amorphous multicomponent oxide with In, Ga and Zn cations in a mole ratio of 1:3:6, Ga atom (with a share of the trapped electrons; neighbours O at 1.88, 1.92 and 1.93 Å; nearest metal Zn at 2.51 Å; 1.66 Å from the defect) at an O vacancy holding one H (charge -1; as H on metal; the missing O was bonded to 1 In, 1 Ga and 2 Zn; nearest metals Zn at 1.5 Å, Ga at 1.7 Å, Zn at 2.0 Å, In at 2.6 Å and Ga at 3.5 Å) by LAK on r²SCAN geometries (remark: such values missed their lab check; a learned potential made the glass; metals trap two of the electrons, and in HSE06 such forms are almost never as stable as charge +1) => quadrupole interaction constant C_Q of the ⁷¹Ga nucleus -22.1 MHz, η_Q 0.78
amorphous multicomponent oxide with In, Ga and Zn cations in a mole ratio of 2:3:1, Ga atom (bonded to 4 O; 2.47 Å from the defect) at an O vacancy holding one H (charge +1; as H on metal; the missing O was bonded to 1 In and 2 Ga; nearest metals Ga at 1.8 Å, In at 2.2 Å, Ga at 2.5 Å, Ga at 3.4 Å and Ga at 3.8 Å) by LAK on r²SCAN geometries (remark: such values missed their lab check; a learned potential made the glass) => quadrupole interaction constant C_Q of the ⁷¹Ga nucleus 29.3 MHz
amorphous Ga-Zn-O with Ga:Zn = 5:1, Ga atom (bonded to 4 O at 1.84 to 1.90 Å), defect-free, melt-quenched sample 5 by r²SCAN (remark: such values missed their lab check; a learned potential made the glass) => quadrupole interaction constant C_Q of the ⁷¹Ga nucleus 20.7 MHz, η_Q 0.34
amorphous Ga-Zn-O with Ga:Zn = 1:1, Ga atom (bonded to 4 O; 2.61 Å from the defect) at interstitial H (charge -1; as H on metal; nearest metals Zn at 1.7 Å, Zn at 1.7 Å, Ga at 2.6 Å, Ga at 3.0 Å and Zn at 3.4 Å) by HSE06 on r²SCAN geometries (remark: such values missed their lab check; a learned potential made the glass; the structure isn't a minimum in HSE06; usually not the lowest form at this charge) => quadrupole interaction constant C_Q of the ⁷¹Ga nucleus 9.9 MHz